First-principles data

- (11-20)-oriented Pb1 Se2 Ta1 surface (P-6m2), 8.5 Å thick film: DFT (PBE) (remark: doubtful: it includes the strain energy of another functional's geometry) E_surf 0.9 J/m²
- Cd6Te5Se (P31m), (10-10) surface, 6.9 Å film: DFT (PBE) E_surf 0.2 J/m²
- (010)-oriented Al4 As1 Sb3 surface (Cm), 6.4 Å thick film: DFT (LDA) (remark: doubtful: it includes the strain energy of another functional's geometry) E_surf 0.8 J/m²
- (010)-oriented Fe3 Ni1 surface (Cmmm), 7.8 Å thick film: DFT (PBEsol) E_surf 2.6 J/m²
- (11-20)-oriented hexagonal WO3 surface (P6/mmm), 8.6 Å thick film: BLYP E_surf 1.3 J/m²
- (11-20)-oriented EuGe2-type CaSi2 surface (P-3m1), 7.7 Å thick film: DFT (PBEsol) E_surf 0.9 J/m²
- Pb5S4Se (C2/m), (010) surface, 4.3 Å film: PET-OMat-S (machine-learned potential) E_surf 0.2 J/m²
- (001)-oriented Au1 C1 Sr2 surface (Cmcm), 5.0 Å thick film: DFT (PBEsol) E_surf 0.6 J/m²
- (0001)-oriented beta-Ge3N4 surface (P6_3/m), 4.7 Å thick film: PBE+D3 (remark: doubtful: it includes the strain energy of another functional's geometry) E_surf 2.2 J/m²
- (10-10)-oriented Al6 C3 S2 Se1 surface (P31m), 15.5 Å thick film: DFT (PBE) (remark: doubtful: it includes the strain energy of another functional's geometry) E_surf 1.0 J/m²
- (100)-oriented F1 N1 Sr1 Zn1 surface (P4/nmm), 5.5 Å thick film: PET-MAD-S 1.6 (machine-learned potential) E_surf 0.9 J/m²
- CaLiAs (P-62m), (10-10) surface, 6.2 Å film: DFT (r2SCAN) (remark: doubtful: it includes the strain energy of another functional's geometry) E_surf 1.0 J/m²
- (110)-oriented As1 Li3 surface (Fm-3m), 19.5 Å thick film: DFT (LDA) (remark: doubtful: it includes the strain energy of another functional's geometry) E_surf 0.8 J/m²
- (100)-oriented Ge2 W1 surface (I4/mmm), 5.0 Å thick film: DFT (PBE) E_surf 1.6 J/m²
- (100)-oriented Pt1 Si2 Ti1 surface (Pmn2_1), 5.4 Å thick film: DFT (PBE) E_surf 1.7 J/m²
- (010)-oriented Mo5 Nb1 surface (Cmmm), 8.9 Å thick film: PET-MAD-S 1.6 (machine-learned potential) E_surf 2.8 J/m²